Computed values

Calculations on a fluorine interstitial defect in B-Ta2O5 [C2/c] (in the growth that favours it most, with chemical potentials relative to the elements of -2.88 eV for F) with r2SCAN with HSE06 band edges (remark: a lower state may be missing; not checked against measurements) yield a defect formation energy of the 0 charge state for E_F at the valence band edge of 3.53 eV, a defect formation energy of the -1 charge state for E_F at the valence band edge of 5.04 eV and a formation energy with the Fermi level at midgap of 2.67 eV.
Calculations on a rhenium-for-lanthanum substitution in A-type La2O3 (in the growth that favours it most, with chemical potentials relative to the elements of 0 eV for Re and -4.58 eV for La) with r2SCAN with HSE06 band edges (remark: not checked against measurements) yield a defect formation energy of the +4 charge state for E_F at the valence band edge of -7.19 eV, a defect formation energy of the +3 charge state for E_F at the valence band edge of -5.42 eV, a defect formation energy of the +2 charge state for E_F at the valence band edge of -3.03 eV, a defect formation energy of the +1 charge state for E_F at the valence band edge of 0.37 eV, a defect formation energy of the 0 charge state for E_F at the valence band edge of 3.23 eV and a defect formation energy of the -1 charge state for E_F at the valence band edge of 6.56 eV.
With r2SCAN with HSE06 band edges, we obtain for a silver interstitial defect in GaAs (in the growth that favours it most, with chemical potentials relative to the elements of 0 eV for Ag) (remark: a lower state may be missing; not checked against measurements) a defect formation energy of the +1 charge state for E_F at the valence band edge of 1.47 eV and a formation energy with the Fermi level at midgap of 2.15 eV.
With r2SCAN+rVV10 with HSE06 band edges, we obtain for a chromium-for-antimony substitution in rhombohedral Sb2Te3 [R-3m] (in the growth that favours it most, with chemical potentials relative to the elements of -0.82 eV for Cr and 0 eV for Sb) (remark: an unsure finite-size correction; not checked against measurements) a defect formation energy of the 0 charge state for E_F at the valence band edge of 0.29 eV and a formation energy with the Fermi level at midgap of 0.29 eV.
Calculations on a nitrogen-for-oxygen substitution in MgO (in the growth that favours it most, with chemical potentials relative to the elements of -1.03 eV for N and -5.1 eV for O) with r2SCAN with HSE06 band edges (remark: the defect may not keep this charge in a larger cell; an unsure finite-size correction; not checked against measurements) yield a defect formation energy of the +3 charge state for E_F at the valence band edge of 0.72 eV.
With hybrid DFT (HSE06), we obtain for Cl on Se's site in 2H-WSe2 [P63/mmc] (with the pure elements as reservoirs) (remark: not converged with the cell's size; not checked against measurements) a defect formation energy of the 0 charge state for E_F at the valence band edge of 1.53 eV.
Calculations on interstitial Mo in HfO2 [Pca21] (in the growth that favours it most, with chemical potentials relative to the elements of 0 eV for Mo) with r2SCAN with HSE06 band edges (remark: a lower state may be missing; not checked against measurements) yield a defect formation energy of the +3 charge state for E_F at the valence band edge of -3.45 eV, a defect formation energy of the +2 charge state for E_F at the valence band edge of -0.62 eV, a defect formation energy of the +1 charge state for E_F at the valence band edge of 2.68 eV, a defect formation energy of the 0 charge state for E_F at the valence band edge of 6.82 eV and a formation energy with the Fermi level at midgap of 5.46 eV.
Calculations on a sulfur-for-oxygen substitution in ferroelectric LiNbO3 [R3c] (with the pure elements as reservoirs) with hybrid DFT (HSE06) (remark: an unsure finite-size correction; not checked against measurements) yield a defect formation energy of the +6 charge state for E_F at the valence band edge of -11.74 eV.
With r2SCAN with HSE06 band edges, we obtain for a phosphorus-for-hafnium substitution in ordered Hf0.5Zr0.5O2 [Cmmm] (in the growth that favours it most, with chemical potentials relative to the elements of 0 eV for P and -4.33 eV for Hf) (remark: the host itself is unstable; the chemical potentials are unsure; not checked against measurements) a defect formation energy of the +1 charge state for E_F at the valence band edge of -0.20 eV, a defect formation energy of the 0 charge state for E_F at the valence band edge of 3.65 eV, a defect formation energy of the -1 charge state for E_F at the valence band edge of 6.58 eV and a formation energy with the Fermi level at midgap of 2.44 eV.
Calculations on a titanium interstitial defect in cubic Y2O3 [Ia-3] (in the growth that favours it most, with chemical potentials relative to the elements of 0 eV for Ti) with r2SCAN with HSE06 band edges (remark: a lower state may be missing; an unsure finite-size correction; not checked against measurements) yield a defect formation energy of the +4 charge state for E_F at the valence band edge of -10.70 eV, a defect formation energy of the +3 charge state for E_F at the valence band edge of -8.13 eV and a formation energy with the Fermi level at midgap of 0.35 eV.
With r2SCAN with HSE06 band edges + a hydrogenic model with r2SCAN's band mass, we obtain for a phosphorus-for-germanium substitution in ordered Ge0.25Si0.75 [P-4m2] (an ordered alloy, in the growth that favours it most, with chemical potentials relative to the elements of -0.36 eV for P and 0 eV for Ge) (remark: not checked against measurements) a defect formation energy of the 0 charge state for E_F at the valence band edge of 0.70 eV.
Calculations on Ru on Ba's site in tetragonal BaTiO3 [P4mm] (with the pure elements as reservoirs) with hybrid DFT (HSE06) (remark: the perfect host is probably unstable at 0 K; an unsure finite-size correction; a hybrid suits this metal reservoir poorly; not checked against measurements) yield a defect formation energy of the +6 charge state for E_F at the valence band edge of -0.27 eV.
With r2SCAN+rVV10 with HSE06 band edges, we obtain for interstitial Ti in zinc-blende InP [F-43m] (in the growth that favours it most, with chemical potentials relative to the elements of -1.98 eV for Ti) (remark: a lower state may be missing; not checked against measurements) a defect formation energy of the +2 charge state for E_F at the valence band edge of 1.50 eV, a defect formation energy of the +1 charge state for E_F at the valence band edge of 2.64 eV and a formation energy with the Fermi level at midgap of 2.91 eV.
With hybrid DFT (HSE06), we obtain for Sn on C's site in C [Fd-3m] (with the pure elements as reservoirs) (remark: not converged with the cell's size; not checked against measurements) a defect formation energy of the +1 charge state for E_F at the valence band edge of 13.72 eV.
Calculations on a phosphorus-for-hafnium substitution in CdI2-type HfS2 (in the growth that favours it most, with chemical potentials relative to the elements of 0 eV for P and -4.62 eV for Hf) with r2SCAN+rVV10 with HSE06 band edges (remark: not checked against measurements) yield a defect formation energy of the +1 charge state for E_F at the valence band edge of 0.88 eV and a defect formation energy of the -1 charge state for E_F at the valence band edge of 2.14 eV.
With r2SCAN with HSE06 band edges, we obtain for interstitial P in ScAl7N8 [Cm] (an ordered alloy, in the growth that favours it most, with chemical potentials relative to the elements of -0.12 eV for P) (remark: a lower state may be missing; the guest may have taken a host atom's site; the host itself is unstable; the chemical potentials are unsure; not checked against measurements) a defect formation energy of the -3 charge state for E_F at the valence band edge of 19.68 eV.
Calculations on a chromium-for-silicon substitution in alpha-Si3N4 (on the 6c site with 4 N neighbours at a mean 1.74 Å, in the growth that favours it most, with chemical potentials relative to the elements of -0.72 eV for Cr and -1.6 eV for Si) with r2SCAN with HSE06 band edges (remark: an unsure finite-size correction; not checked against measurements) yield a defect formation energy of the -3 charge state for E_F at the valence band edge of 16.15 eV and a defect formation energy of the -4 charge state for E_F at the valence band edge of 22.25 eV.
With r2SCAN+rVV10 with HSE06 band edges, we obtain for a chromium interstitial defect in wurtzite CdSe [P6_3mc] (in the growth that favours it most, with chemical potentials relative to the elements of -0.02 eV for Cr) (remark: a lower state may be missing; not checked against measurements) a defect formation energy of the +2 charge state for E_F at the valence band edge of -0.66 eV, a defect formation energy of the +1 charge state for E_F at the valence band edge of 0.16 eV and a formation energy with the Fermi level at midgap of 0.92 eV.
With r2SCAN with HSE06 band edges, we obtain for a hydrogen interstitial defect in 3C-SiC (in the growth that favours it most, with chemical potentials relative to the elements of -0.71 eV for H) (remark: not checked against measurements) a defect formation energy of the +1 charge state for E_F at the valence band edge of 1.28 eV, a defect formation energy of the -1 charge state for E_F at the valence band edge of 4.87 eV and a formation energy with the Fermi level at midgap of 2.39 eV.
With r2SCAN with HSE06 band edges, we obtain for a nitrogen-for-phosphorus substitution in cubic BP (in the growth that favours it most, with chemical potentials relative to the elements of -1.78 eV for N and 0 eV for P) (remark: not checked against measurements) a defect formation energy of the 0 charge state for E_F at the valence band edge of 3.20 eV and a formation energy with the Fermi level at midgap of 3.20 eV.
With r2SCAN+rVV10 with HSE06 band edges, we obtain for interstitial Ru in alpha-GeSe [Pnma] (in the growth that favours it most, with chemical potentials relative to the elements of -0.87 eV for Ru) (remark: a lower state may be missing; not checked against measurements) a defect formation energy of the +2 charge state for E_F at the valence band edge of 1.12 eV, a defect formation energy of the +1 charge state for E_F at the valence band edge of 1.65 eV, a defect formation energy of the 0 charge state for E_F at the valence band edge of 2.17 eV, a defect formation energy of the -1 charge state for E_F at the valence band edge of 2.94 eV, a defect formation energy of the -2 charge state for E_F at the valence band edge of 3.79 eV and a formation energy with the Fermi level at midgap of 2.17 eV.
Calculations on a hydrogen interstitial defect in fluorite CaF2 (in the growth that favours it most, with chemical potentials relative to the elements of -0.71 eV for H) with r2SCAN with HSE06 band edges (remark: not checked against measurements) yield a defect formation energy of the +1 charge state for E_F at the valence band edge of -2.87 eV, a defect formation energy of the 0 charge state for E_F at the valence band edge of 3.12 eV, a defect formation energy of the -1 charge state for E_F at the valence band edge of 8.87 eV and a formation energy with the Fermi level at midgap of 1.85 eV.
Calculations on a fluorine-for-arsenic substitution in AlAs (in the growth that favours it most, with chemical potentials relative to the elements of -5.17 eV for F and -1.25 eV for As) with r2SCAN with HSE06 band edges (remark: not checked against measurements) yield a defect formation energy of the +2 charge state for E_F at the valence band edge of 1.14 eV, a defect formation energy of the +1 charge state for E_F at the valence band edge of 2.05 eV, a defect formation energy of the 0 charge state for E_F at the valence band edge of 2.87 eV, a defect formation energy of the -1 charge state for E_F at the valence band edge of 4.96 eV, a defect formation energy of the -2 charge state for E_F at the valence band edge of 7.16 eV and a formation energy with the Fermi level at midgap of 2.87 eV.
With r2SCAN+rVV10 with HSE06 band edges + a polaron self-interaction correction, we obtain for a zinc-for-boron substitution in hexagonal BN (in the growth that favours it most, with chemical potentials relative to the elements of 0 eV for Zn and -1.77 eV for B) (remark: not converged with the cell's size; not checked against measurements) a defect formation energy of the 0 charge state for E_F at the valence band edge of 4.63 eV.
With r2SCAN with HSE06 band edges, we obtain for interstitial Li in β-Ga2O3 [C2/m] (with chemical potentials relative to the elements of 0 eV for Li) (remark: a lower state may be missing; not checked against measurements) a defect formation energy of the +1 charge state for E_F at the valence band edge of -3.87 eV and a formation energy with the Fermi level at midgap of -1.78 eV.
Calculations on a hafnium-for-silicon substitution in Si2ON2 [Cmc2_1] (in the growth that favours it most, with chemical potentials relative to the elements of -2.08 eV for Hf and 0 eV for Si) with r2SCAN with HSE06 band edges (remark: not converged with the cell's size; not checked against measurements) yield a defect formation energy of the 0 charge state for E_F at the valence band edge of 2.33 eV, a defect formation energy of the -1 charge state for E_F at the valence band edge of 8.16 eV, a defect formation energy of the -2 charge state for E_F at the valence band edge of 13.27 eV and a formation energy with the Fermi level at midgap of 2.33 eV.
Calculations on a magnesium interstitial defect in anosovite-type Ta3N5 (with chemical potentials relative to the elements of -1.96 eV for Mg) with r2SCAN with HSE06 band edges (remark: a lower state may be missing; not checked against measurements) yield a defect formation energy of the +2 charge state for E_F at the valence band edge of -2.77 eV and a formation energy with the Fermi level at midgap of -0.50 eV.
With r2SCAN with HSE06 band edges, we obtain for a zinc interstitial defect in wurtzite BeO (in the growth that favours it most, with chemical potentials relative to the elements of 0 eV for Zn) (remark: a lower state may be missing; the guest may have taken a host atom's site; not checked against measurements) a defect formation energy of the +2 charge state for E_F at the valence band edge of -0.98 eV, a defect formation energy of the +1 charge state for E_F at the valence band edge of 4.71 eV and a formation energy with the Fermi level at midgap of 8.59 eV.
Calculations on a magnesium interstitial defect in α-As2Te3 (with the pure elements as reservoirs) with hybrid DFT (HSE06) (remark: a lower state may be missing; the guest may have taken a host atom's site; not checked against measurements) yield a defect formation energy of the 0 charge state for E_F at the valence band edge of -0.36 eV.
Calculations on a ruthenium interstitial defect in tetragonal SnO (with chemical potentials relative to the elements of 0 eV for Ru) with r2SCAN+rVV10 with HSE06 band edges (remark: an unsure finite-size correction; a lower state may be missing; not checked against measurements) yield a defect formation energy of the +2 charge state for E_F at the valence band edge of 2.88 eV, a defect formation energy of the +1 charge state for E_F at the valence band edge of 3.04 eV and a formation energy with the Fermi level at midgap of 3.15 eV.
Calculations on a silicon-for-oxygen substitution in tetragonal PbTiO3 [P4mm] (on the 1b site with 1 Ti neighbours at a mean 1.76 Å, in the growth that favours it most, with chemical potentials relative to the elements of -3.77 eV for Si and -2.69 eV for O) with r2SCAN with HSE06 band edges (remark: an unsure finite-size correction; not checked against measurements) yield a defect formation energy of the +6 charge state for E_F at the valence band edge of -5.48 eV and a formation energy with the Fermi level at midgap of 3.69 eV.
Calculations on Sr on Ge's site in zinc-blende GeSi [F-43m] (in the growth that favours it most, with chemical potentials relative to the elements of -1.68 eV for Sr and 0 eV for Ge) with r2SCAN with HSE06 band edges (remark: not converged with the cell's size; not checked against measurements) yield a defect formation energy of the 0 charge state for E_F at the valence band edge of 4.96 eV, a defect formation energy of the -1 charge state for E_F at the valence band edge of 5.42 eV, a defect formation energy of the -2 charge state for E_F at the valence band edge of 6.32 eV and a formation energy with the Fermi level at midgap of 4.87 eV.